We ran r2SCAN on tetragonal PaAsO [P4/nmm] and found that its formation energy is -2.44 eV atom⁻¹.
When monoclinic Ga2O3 [C2] is calculated with r2SCAN, the formation energy is -1.98 eV atom⁻¹. When Ga2O3 (β, C2/m) is measured, the formation enthalpy is -260.3 kcal/mol (298 K).
When rhombohedral ScOI [R-3m] is calculated with optB86b-vdW, the formation energy is -2.61 eV atom⁻¹.
We ran r2SCAN on monoclinic KBCN [Cc] and found that its formation energy is -0.12 eV atom⁻¹.